Task: estimate the LDA result for MgYAgAu in I4/mmm, no. 139 (remark: doubtful: it includes the strain energy of another functional's geometry).
Answer: mixing enthalpy with respect to P4/mmm MgYAu2 and P4/mmm MgYAg2 -11.20 meV per atom